Formula, Space group, Functional, Remark, Result
Ba5Sr3Au4, Cm, DFT-PBEsol, -, DOS within ~0.4 eV of E_F 0.814 states/eV per atom; polycrystalline shear modulus in the Voigt-Reuss-Hill approximation 6.39 GPa; modulus of elasticity (Hill average) 16.69 GPa; max. Γ phonon freq. (computed cell) 106.0 cm⁻¹; Poisson's ratio (Voigt–Reuss–Hill average) 0.305; polycrystalline longitudinal sound velocity 2.054 km/s
VOs, Pm-3m, DFT (LDA), without LO-TO splitting, highest optical phonon frequency at Γ 116 cm⁻¹